dissociation of CHF2 into CHF and F in the gas phase by r2SCAN-D4//ωB97X-D3(BJ) (remark: not checked against measurements) -> bond dissociation energy at 0 K 5.12 eV
amorphous InGaZnO4 (cooled at 3 K/ps), O atom (bonded to 2 Ga and 2 Zn at 1.87 to 2.07 Å), defect-free, quenched sample 4 by LAK on r2SCAN geometries (remark: such values missed their lab check; a learned potential made the glass) -> quadrupole coupling C_Q of ¹⁷O 2.86 MHz
bare Mo(110), H2O adsorbed on a full inhibitor layer of acetic acid (bound by AcOH → C2H3O* + O* + ½ H2; 3.9 per nm²), 1.54 nm² cell by r2SCAN+rVV10 -> change in the cell's dipole moment on adsorption (positive if its positive end points outward) -0.24 e Å, change in work function on adsorption 0.28 eV, zero-point correction to the adsorption energy 0.08 eV, harmonic entropy of adsorption (250 °C, 1 bar) -125 J/(mol K)
gaseous ZrCl2(NH2)2⁻, doublet, anion of: diamidodichlorozirconium by ωB97X-D3(BJ) -> Zr-Cl distance (center to ligand) 2.477 Å, Zr-N distance (center to ligand) 2.088 Å, Cl-Zr-Cl angle 104 degrees, smallest Cl-Zr-N angle 106 degrees, largest Cl-Zr-N angle 125 degrees, N-Zr-N angle 92 degrees
OH-terminated amorphous Al2O3 (7.2 OH nm⁻²), reaction O-H* + MoCl5 → O-MoCl4* + HCl at a full inhibitor layer of ethanethiol (bound by EtSH + OH* → C2H5S* + H2O; 4.5 per nm²), less one molecule per cell,, 1.11 nm² cell, gas at 10 Pa by transition-state theory on rev-vdW-DF2//r2SCAN+rVV10 (remark: not checked against measurements; one patch of a glass that a learned potential made; the slab has a lower form; with estimated vibrations) -> log10 of the net rate per site in s⁻¹, ignoring competing reactions (250 °C) 3.6, log10 of the net rate per site in s⁻¹, ignoring competing reactions (400 °C) 2.5, log10 of the net rate per site in s⁻¹, ignoring competing reactions (550 °C) 1.8
the aqueous cleavage of the Si-O bond of SiF3-OGe(OH)3 (a cluster model of SiGe's oxide) by OH⁻, 3 further explicit waters, etchant at 1 mol/L, an alternative to the lowest path found, associative path by ωB97M-V/SMD//B3LYP-D4 (remark: this method missed its lab check) -> Gibbs energy barrier at 25 °C (largest rise from the reactants or any minimum reached first) 86.7 kJ/mol
CH2C(CH2)NH adsorbed on Si-terminated NiSi2(111) by rev-vdW-DF2 -> shortest bond from adsorbate C to surface Si 2.00 Å, shortest bond from adsorbate N to surface Si 1.89 Å, C-H bond length within the adsorbate 1.10 Å, longest C-C bond length within the adsorbate 1.47 Å, C-N bond length within the adsorbate 1.37 Å, N-H bond length within the adsorbate 1.03 Å
neutral Mn atom interacting with a neutral I atom in vacuum, lowest electronic state found, relative to the separate atoms by scalar-relativistic Hartree-Fock (remark: not checked against measurements) -> interaction energy (1.3 Å apart) 54.18 eV, interaction energy (1.4 Å apart) 36.64 eV, interaction energy (1.5 Å apart) 24.96 eV, interaction energy (1.6 Å apart) 17.06 eV, interaction energy (1.8 Å apart) 7.158 eV, interaction energy (2 Å apart) 1.835 eV
SiOₓ glass (x = 1.5, simulated as Si44O66), reaction Si-O + HF → Si-F + H-O of one molecule with one Si-O bond, at one 1.65 Å bond picked for a low product, with the attacked Si bonded to 2 O and 2 Si, and the leaving O to 2 Si at an angle of 153° to the bond by r2SCAN+rVV10 (remark: this method missed its lab check on reaction energies; the glass is a bond-switching model) -> reaction energy (from the free gas and the empty glass, negative if favourable) -0.70 eV
clean (100)-oriented TiN surface, reaction Mo(cht)(CO)3 → Mo(cht)(CO)2* + CO* (Mo(cht)(CO)3 = tricarbonyl(cycloheptatriene)molybdenum) at a full inhibitor layer of butylphosphonic acid (bound by BuPO3H2 → PC4H10O3* + ½ H2; 5.6 per nm²), less one molecule per cell,, 1.78 nm² cell, gas at 10 Pa by transition-state theory on r2SCAN+rVV10 (remark: not checked against measurements; a surface atom is drawn up, over an unknown barrier; from a constrained structure, not a true saddle; its electronic state is in doubt; the final products' energy is unknown; with estimated vibrations) -> log10 of the net rate per site in s⁻¹, ignoring competing reactions (150 °C) -94.7, log10 of the net rate per site in s⁻¹, ignoring competing reactions (250 °C) -77.2, log10 of the net rate per site in s⁻¹, ignoring competing reactions (350 °C) -65.3
the gas-phase dissociative ionization e⁻ + SiMe3(OtBu) → SiMe3 + OtBu⁺ (rearranged) + 2 e⁻ by ωB97M-V//ωB97X-D3(BJ) (remark: not checked against measurements) -> thermochemical threshold energy at 0 K 10.96 eV
an antiparallel bilayer of HfSe2 in AbC AcB stacking, at +4% biaxial strain, sites lettered from the bottom, anions in capitals by LDA (remark: not checked against measurements) -> valence band maximum relative to the vacuum above -5.866 eV, conduction band minimum relative to the vacuum above -5.176 eV
monoclinic HfO2, rhodium incorporated on the hafnium sublattice, in its lowest form at each charge by HSE06 (remark: not checked against measurements) -> change in formation energy at a hydrostatic volume change of -1.5% (charge -1, Fermi level at the valence band top) 7 meV, change in formation energy at a hydrostatic volume change of +1.5% (charge -1, Fermi level at the valence band top) 16 meV, change in formation energy at -2% biaxial strain in the (001) plane (charge -1, Fermi level at the valence band top) -66 meV, change in formation energy at +2% biaxial strain in the (001) plane (charge -1, Fermi level at the valence band top) 75 meV, change in formation energy at -1% strain under uniaxial stress along [100] (charge -1, Fermi level at the valence band top) 43 meV, change in formation energy at +1% strain under uniaxial stress along [100] (charge -1, Fermi level at the valence band top) -40 meV
zincite (ZnO), iron incorporated on the zinc sublattice, charge +1, spin 5/2, about C3v symmetry, nucleus: O with 4 Zn at 1.96 to 1.98 Å, 4.95 Å from the atom with the most spin, mean of 9 alike by r2SCAN on HSE06 geometries -> quadrupole coupling eQVzz/h of ¹⁷O -0.31 MHz, net spin on the atom (in its Voronoi cell) 0.004 electrons
F2 adsorbed on low-cristobalite SiO2(101) with a surface Si–CH3 density of 4.9 nm⁻², coverage 0.61 per nm², intact by r2SCAN+rVV10 (remark: at best metastable, as a reacted form is lower in r2SCAN+rVV10) -> net Bader charge on the adsorbate -0.07 e, vacuum level shift on adsorption 0.10 eV
O_i point defect near the SiO2-on-Si3N4 interface, 3.2 Å into the amorphous Si3N4 from interface 1, bonded to 2 Si at charge 0, bonded to 2 Si at charge -2, Fermi level at the VBM of amorphous Si3N4, against O2 molecules by HISS (remark: one site in one model; probably a metastable form; not checked against measurements) -> formation energy (charge -1) 1.24 eV
TaC in Fm-3m, N at a vacancy trap on the Ta sublattice, N next to 5 Ta, host C displaced off the lattice sites by r²SCAN -> vibrational energy ħω of N in the fixed host (lowest of three modes) 57 meV, vibrational energy ħω of N in the fixed host (middle of three modes) 57 meV, vibrational energy ħω of N in the fixed host (highest of three modes) 59 meV
gas-phase dissociative ionization e⁻ + ZnCl2(NMe3) → ZnCl(NMe3)⁺ + Cl + 2 e⁻ by ωB97M-V//ωB97X-D3(BJ) (remark: not checked against measurements) -> thermochemical threshold energy at 0 K 10.44 eV
tetragonal HfO2 (P42/nmc) with cation sites 12.5% occupied by Ta and 3.12% vacant as charge compensation, stress-free, one quasi-random Hf27Ta4O64 cell by r2SCAN+rVV10 (remark: not checked against measurements; the tetragonal cell is distorted, and is tetragonal only on average) -> shortest edge of the pseudocubic cell 5.036 Å, middle edge of the pseudocubic cell 5.051 Å, longest edge of the pseudocubic cell 5.187 Å
the product complex of the gas-phase silylation HfF4 + Si2H6 → Hf(SiH3)F3 + SiH3F, singlet by PBE0-D3(BJ)//ωB97X-D3(BJ) (remark: not checked against measurements) -> enthalpy at 298 K relative to the separated reactants 63.8 kJ/mol
PtAl in P213, isolated 1.72 nm thick (110) slab, 30 atomic layers, both faces Al-terminated and cut 0.65 Å above the next Al/Pt layer by r²SCAN -> density of states at the Fermi level 0.291 states/(eV atom)
Ga2O3 (amorphous), O atom (bonded to 3 Ga; 3.37 Å from the defect) at interstitial H (charge +1; as a hydroxyl; nearest metals Ga at 2.4 Å, Ga at 2.5 Å, Ga at 2.6 Å, Ga at 2.7 Å and Ga at 3.2 Å) by HSE06 on r2SCAN geometries (remark: such values missed their lab check; a learned potential made the glass) -> quadrupole coupling C_Q of ¹⁷O 5.95 MHz
In-doped Ir(111) (one substitutional In in the topmost layer) by rev-vdW-DF2 -> height of In above the clean surface's top atoms 0.60 Å, displacement of In from the lattice site 0.60 Å, distance from In to the nearest Ir 2.85 Å, Bader charge of In 0.69 e, largest displacement of a host atom 0.05 Å
non-crystalline In–Ga–Zn oxide with [In]:[Ga]:[Zn] = 1:3:6, O atom (bonded to 1 In, 1 Ga and 2 Zn; 3.20 Å from the defect) at an O vacancy (charge 0; the missing O was bonded to 1 In and 2 Zn; nearest metals Zn at 1.6 Å, Zn at 1.7 Å, In at 1.9 Å, Zn at 3.0 Å and Zn at 3.0 Å) by r²SCAN (remark: not checked against measurements; a learned potential made the glass; with the core hole its sign may differ) -> initial-state O 1s binding-energy shift (relative to its element's mean in the defect-free film) -0.10 eV, initial-state O 1s binding-energy shift (relative to the same atom without the defect) -0.08 eV